Computed values

Within PET-MAD-S 1.6 (machine-learned potential), WO3 [P4/nmm] (-0.8% biaxial strain in the (001) plane) is found to have an E_strain of 2.141 meV atom⁻¹ and an average in-plane stress (tensile positive) of -3.087 GPa.

Ti3Ta3Al2C4 [#164] (shear strain of +1.5% between the [1-100] and [0001] directions) was studied in PET-MAD-S 1.6 (machine-learned potential), where its E_strain equals 1.355 meV atom⁻¹ and its shear stress σs equals 2.211 GPa.

BeBr2 [Ibam] (-3.6% uniaxial strain along [001], other dimensions held) was studied in PET-OMat-S+D3(BJ) (machine-learned potential), where its E_strain equals 5.215 meV atom⁻¹ and its σ_uniaxial (tensile > 0) equals -1.797 GPa.

lithium indium tungstate [#15] (shear strain of +4.5% between the [100] and [010] directions) was studied in DFT (PBEsol), where its E_strain equals 2.752 meV atom⁻¹ and its shear stress σs equals 1.693 GPa.

Within PET-MAD-S 1.6 (machine-learned potential), yttrium scandate [#194] ((10-10) in-plane biaxial strain of +1.2%) is found to have an E_strain of 2.656 meV atom⁻¹ and an average in-plane stress (tensile positive) of 2.646 GPa.

β-diplatinum silicide (uniaxial strain ∥ [0001]: +3.6%, transverse dimensions constant) was studied in DFT (r2SCAN) (remark: doubtful), where its E_strain equals 13.97 meV atom⁻¹.

Ga7As6Sb [#119] (+1.6% (001) biaxial strain, out-of-plane dimension fixed) was studied in DFT (PBEsol), where its E_strain equals 5.038 meV atom⁻¹ and its average in-plane stress (tensile positive) equals 2.216 GPa.

La3Si2N3O4 [Immm] (+2.25% biaxial strain in the (001) plane) was studied in MACE-MPA-0 (machine-learned potential), where its E_strain equals 10.29 meV atom⁻¹ and its average in-plane stress (tensile positive) equals 5.691 GPa.

Mg2CdZnO4 [#12] ((100) in-plane biaxial strain of -1%) was studied in DFT (r2SCAN), where its E_strain equals 2.102 meV atom⁻¹ and its average in-plane stress (tensile positive) equals -3.248 GPa.

TaNb2B2 [#127] (+4.5% (001) biaxial strain, out-of-plane dimension fixed) was studied in PET-OMAD-S (machine-learned potential), where its E_strain equals 78.84 meV atom⁻¹ and its average in-plane stress (tensile positive) equals 20.45 GPa.

Within DFT (PBEsol), orthorhombic calcium chloride [#58] ((100) in-plane biaxial strain of -2%) is found to have an E_strain of 2.896 meV atom⁻¹ and an average in-plane stress (tensile positive) of -0.790 GPa.

An atomically thin sheet of WSeTe (biaxial in-plane strain ε = +1%) was studied in CHGNet 0.3.0 (machine-learned potential), where its E_strain equals 1.954 meV atom⁻¹ and its mean normal membrane stress (tension positive) equals 0.922 N/m.